Computed values

compound & case & functional & remark & result \\
\hline
gas-phase reaction Hf(NMe2)3(OtBu) → Hf(NMe2)3(OH) + Me2C=CH2 & - & r²SCAN-D4//PBE0-D3(BJ) & not checked against measurements & reaction enthalpy change, ΔH_rxn (298 K) 74.4 kJ mol⁻¹ \\
gas-phase proton-transfer reaction MoF5 + HI → MoF4I + HF & - & ωB97M-V//ωB97X-D3(BJ) & this method missed its lab check on transition metals' reaction enthalpies & enthalpy change from reactants to products at 298 K -0.2 kJ mol⁻¹; reaction Gibbs energy ΔrG at 100 °C and 1 bar 3.4 kJ mol⁻¹; reaction Gibbs energy ΔrG at 200 °C and 1 bar 4.1 kJ mol⁻¹; reaction Gibbs energy ΔrG at 300 °C and 1 bar 4.6 kJ mol⁻¹; reaction Gibbs energy ΔrG at 400 °C and 1 bar 5.1 kJ mol⁻¹ \\
gas-phase reaction SiH2I2 → SiI2 + H2 & - & CCSD(T)//PBE0-D3(BJ) & - & reaction enthalpy change, ΔH_rxn (298 K) 137.1 kJ mol⁻¹ \\
gas-phase reaction Zr(OMe)3(OEt) → Zr(OH)(OMe)3 + C2H4 & - & ωB97M-V//PBE0-D3(BJ) & not checked against measurements & reaction enthalpy change, ΔH_rxn (298 K) 60.8 kJ mol⁻¹; Gibbs free energy of reaction at 298 K and 1 bar 10 kJ mol⁻¹; Gibbs free energy of reaction at 500 K and 1 bar -26 kJ mol⁻¹; Gibbs free energy of reaction at 700 K and 1 bar -62 kJ mol⁻¹ \\
MoO2I2 + Si2H6 → MoO2(SiH3)I + SiH3I (silylation, gas phase) & - & r²SCAN-D4//ωB97X-D3(BJ) & not checked against measurements; a species has a lower, rearranged form & enthalpy change from reactants to products at 298 K 50.1 kJ mol⁻¹ \\
homogeneous gas reaction in which ZrCl4 and Al(C2H5)3 swap ligands to yield Zr(C2H5)Cl3 and Al(C2H5)2Cl & - & CCSD(T)//ωB97X-D3(BJ) & not checked against measurements & enthalpy change from reactants to products at 298 K 5.2 kJ mol⁻¹ \\
the gas-phase reaction Al(C2H5)2(CH3) → AlH(C2H5)(CH3) + C2H4 & - & r²SCAN-D4//PBE0-D3(BJ) & the same calculation in ωB97M-V missed its lab check & molar enthalpy of reaction at 298 K 126.6 kJ mol⁻¹ \\
the gas-phase reaction Mo(CO)5 + Si(OH)(NH2)3 → MoH(OSi(NH2)3)(CO)5 & second reactant: a molecular model of a silanol on nitride; surface modeled: silicon nitride & r²SCAN-D4//ωB97X-D3(BJ) & not checked against measurements; the pair has a much lower bound form, so the molecule may stay on the site instead; the product's new H bridges the metal and a ligand's carbon & enthalpy change from reactants to products at 298 K 24.9 kJ mol⁻¹ \\
gas-phase protolysis WOCl4 + (CH3)2NNH2 → WO(CH3N(CH3)NH)Cl3 + HCl & - & ωB97M-V//ωB97X-D3(BJ) & this method missed its lab check on transition metals' reaction enthalpies & enthalpy change from reactants to products at 298 K -46.2 kJ mol⁻¹; reaction Gibbs energy ΔrG at 100 °C and 1 bar -32.3 kJ mol⁻¹; reaction Gibbs energy ΔrG at 200 °C and 1 bar -28.6 kJ mol⁻¹; reaction Gibbs energy ΔrG at 300 °C and 1 bar -25.1 kJ mol⁻¹; reaction Gibbs energy ΔrG at 400 °C and 1 bar -21.7 kJ mol⁻¹ \\
gas-phase reaction BH2N(C(CH3)(NCH3))(CH3) → BH2N(C(CH3)(N))(CH3) + CH3 & - & PBE0-D3(BJ) & not checked against measurements & molar enthalpy of reaction at 298 K 324.5 kJ mol⁻¹; reaction entropy at 298 K and 1 bar 146 J/(mol K) \\
gas-phase reaction HfCp(NMe2)3 → HfCpH(NMe2)2 + MeN=CH2 & - & PBE0-D3(BJ) & not checked against measurements & reaction enthalpy change, ΔH_rxn (298 K) 188.3 kJ mol⁻¹; reaction entropy at 298 K and 1 bar 171 J/(mol K) \\
gas-phase reaction TiH(OtBu)3 → Ti(OtBu)2 + tBuOH & - & PBE0-D3(BJ) & not checked against measurements & reaction enthalpy change, ΔH_rxn (298 K) 270.4 kJ mol⁻¹; reaction entropy at 298 K and 1 bar 217 J/(mol K) \\
gas-phase reaction Al(CH3)Br2 → AlBr + CH3Br & - & PBE0-D3(BJ) & not checked against measurements & molar enthalpy of reaction at 298 K 282.9 kJ mol⁻¹; reaction entropy at 298 K and 1 bar 134 J/(mol K) \\
gas-phase oxidative addition of SiH4 to Rh(acac) to form RhH(SiH3)(acac) & acac: acetylacetonate & PW6B95-D3(BJ)//ωB97X-D3(BJ) & the same calculation in ωB97M-V missed its lab check on transition metals' reaction enthalpies; a ground state's spin is unsure; the bond is only partly broken in the product & enthalpy change from reactants to products at 298 K -193.2 kJ mol⁻¹ \\
the gas-phase reaction Si(OEt)4 + H2O → Si(OH)(OEt)3 + EtOH & - & ωB97M(2)//PBE0-D3(BJ) & not checked against measurements & reaction enthalpy change, ΔH_rxn (298 K) 6.1 kJ mol⁻¹ \\
the gas-phase ligand exchange AlH(CH3)2 + AlI3 → AlH(CH3)I + Al(CH3)I2 & - & PBE0-D3(BJ)//ωB97X-D3(BJ) & not checked against measurements & enthalpy change from reactants to products at 298 K -25.3 kJ mol⁻¹ \\
gas-phase silylation MoH2Cp2 + SiH4 → MoH2(SiH3)Cp + CpH & - & PW6B95-D3(BJ)//ωB97X-D3(BJ) & not checked against measurements & enthalpy change from reactants to products at 298 K 263.8 kJ mol⁻¹ \\
the gas-phase ligand exchange Sn(N(CH3)2)4 + AlH3 → SnH(N(CH3)2)3 + AlH2(N(CH3)2) & - & PW6B95-D3(BJ)//ωB97X-D3(BJ) & not checked against measurements & enthalpy change from reactants to products at 298 K -97.9 kJ mol⁻¹ \\
gas-phase reaction CpH → Cp + H & - & optB88-vdW//PBE0-D3(BJ) & - & molar enthalpy of reaction at 298 K 337.3 kJ mol⁻¹ \\
gas-phase reaction [CH3][N]1[SiH]2[N]([CH3])[C]12[CH3] → [CH3][N]1[Si]2[N]([CH3])[C]12[CH3] + H & - & optB88-vdW//PBE0-D3(BJ) & not checked against measurements & molar enthalpy of reaction at 298 K 297.9 kJ mol⁻¹ \\
gas-phase reaction HCHO → HCO + H & - & r²SCAN-D4//PBE0-D3(BJ) & not checked against measurements & molar enthalpy of reaction at 298 K 351.9 kJ mol⁻¹ \\
gas-phase reaction CH3F → CH2F + H & - & CCSD(T)//PBE0-D3(BJ) & not checked against measurements & molar enthalpy of reaction at 298 K 421.8 kJ mol⁻¹ \\
gas-phase reaction Hf(N(CH3)2)3Cp → HfH(N(CH3)2)2Cp + CH3NCH2 & - & PBE0-D3(BJ) & not checked against measurements & molar enthalpy of reaction at 298 K 188.3 kJ mol⁻¹; reaction entropy at 298 K and 1 bar 171 J/(mol K) \\
gas-phase reaction HfCl4 + Si(OH)(OSiH3)3 → Hf(OSi(OSiH3)3)Cl3 + HCl & second reactant: a molecular model of a lone silanol; surface modeled: silica & r²SCAN-D4//ωB97X-D3(BJ) & not checked against measurements & enthalpy change from reactants to products at 298 K -8.9 kJ mol⁻¹ \\
gas-phase reaction Zr(NEtMe)4 + NH3 → Zr(NH2)(NEtMe)3 + HNEtMe & - & r²SCAN-D4//PBE0-D3(BJ) & not checked against measurements & reaction enthalpy change, ΔH_rxn (298 K) 1.6 kJ mol⁻¹ \\
homogeneous gas reaction in which ZrF4 and Zn(C2H5)2 swap ligands to yield Zr(C2H5)F3 and Zn(C2H5)F & - & ωB97M-V//ωB97X-D3(BJ) & not checked against measurements & enthalpy change from reactants to products at 298 K 102.6 kJ mol⁻¹; reaction Gibbs energy ΔrG at 100 °C and 1 bar 94.6 kJ mol⁻¹; reaction Gibbs energy ΔrG at 200 °C and 1 bar 92.6 kJ mol⁻¹; reaction Gibbs energy ΔrG at 300 °C and 1 bar 90.7 kJ mol⁻¹; reaction Gibbs energy ΔrG at 400 °C and 1 bar 88.7 kJ mol⁻¹ \\
gas-phase reaction SiBr2(CH3)2 → SiBr2CH3 + CH3 & - & r²SCAN-D4//PBE0-D3(BJ) & not checked against measurements & molar enthalpy of reaction at 298 K 350.1 kJ mol⁻¹ \\
the gas-phase reaction OsCp2 + NH3 → OsCp(NH2) + CpH & - & r²SCAN-D4//PBE0-D3(BJ) & not checked against measurements & reaction enthalpy change, ΔH_rxn (298 K) 279.0 kJ mol⁻¹ \\
gas-phase reaction Ga(iBu)Cl2 → GaHCl2 + Me2C=CH2 & - & PBE0-D3(BJ) & not checked against measurements & reaction enthalpy change, ΔH_rxn (298 K) 118.8 kJ mol⁻¹; reaction entropy at 298 K and 1 bar 166 J/(mol K) \\
gas-phase reaction SiH3(OEt) → SiH2 + EtOH & - & ωB97M(2)//PBE0-D3(BJ) & not checked against measurements & reaction enthalpy change, ΔH_rxn (298 K) 315.6 kJ mol⁻¹ \\
gas-phase reaction Al(N(CH3)2)2(CH3O) → AlH(N(CH3)2)(CH3O) + CH3NCH2 & - & CCSD(T)//PBE0-D3(BJ) & not checked against measurements & molar enthalpy of reaction at 298 K 160.2 kJ mol⁻¹ \\
the gas-phase reaction HfF3 → HfF2 + F & - & CCSD(T)//PBE0-D3(BJ) & not checked against measurements & molar enthalpy of reaction at 298 K 641.5 kJ mol⁻¹ \\